- Nd₅Ni₆In₁₁ [Cmmm, No. 65]: r2SCAN meta-GGA formation energy from the elements -0.50 eV per atom
- AsSe2 [C2/m]: r²SCAN+D4 formation energy from the elements -0.07 eV per atom
- LiBiSn₃Te₅ [R3m, No. 160]: r²SCAN+rVV10 formation energy from the elements -0.41 eV per atom
- AuBe₈Sn₃Si₄As₁₆ [I4̄, No. 82]: r2SCAN meta-GGA formation energy from the elements -0.20 eV per atom
- Ti₃Te₄ [C2/m, No. 12]: r2SCAN meta-GGA formation energy from the elements -0.87 eV per atom
- HfSn2 [P6222]: r²SCAN+rVV10 formation energy from the elements -0.33 eV per atom
- AsN₉ [P2₁/c, No. 14]: r2SCAN meta-GGA formation energy from the elements 0.68 eV per atom
- Pb2SiO6 [C2/c]: r2SCAN meta-GGA formation energy from the elements -1.48 eV per atom
- HfRu₁₅ [P6̄m2, No. 187], no spin: r2SCAN meta-GGA formation energy from the elements -0.05 eV per atom
- Sr₂MgP₂ [Cmc2₁, No. 36]: r2SCAN meta-GGA formation energy from the elements -1.23 eV per atom
- TaV₂C [Cmcm, No. 63]: r²SCAN+rVV10 formation energy from the elements -0.46 eV per atom
- Rh₁₆W₇SbO₄₈ [Fmmm, No. 69], no spin: r2SCAN meta-GGA formation energy from the elements -1.49 eV per atom
- AlMoO₄ [Cmmm, No. 65]: r2SCAN meta-GGA formation energy from the elements -2.57 eV per atom
- La₆Sn₃O₂ [Cmmm, No. 65]: r²SCAN+rVV10 formation energy from the elements -1.59 eV per atom
- ZrPd2Si2 [I4/mmm]: r2SCAN meta-GGA formation energy from the elements -0.81 eV per atom
- BiTeSe₄ [P2/m, No. 10]: r²SCAN+D3 formation energy from the elements -0.09 eV per atom
- ZrTe [P4/nmm]: r2SCAN meta-GGA formation energy from the elements -1.00 eV per atom
- Lu17Al6OsO36 [P1]: r2SCAN meta-GGA formation energy from the elements -3.54 eV per atom
- ZrGeTe₃ [R3̄, No. 148]: r²SCAN+rVV10 formation energy from the elements -0.58 eV per atom
- silicon (Si): HSE06 hybrid DFT formation energy from the elements 0.00 eV per atom
- Li2HgSnSe4 [Pc]: r²SCAN+rVV10 formation energy from the elements -0.79 eV per atom
- dicalcium manganate (Ca₂MnO₄) [Cmce, No. 64]: r²SCAN+rVV10 formation energy from the elements -2.90 eV per atom
- TbO(NO₃) [Aem2, No. 39]: r²SCAN+rVV10 formation energy from the elements -1.88 eV per atom
- Mo₃ReSb₄O₄F₃₆ [P1, No. 1]: r²SCAN+rVV10 formation energy from the elements -2.50 eV per atom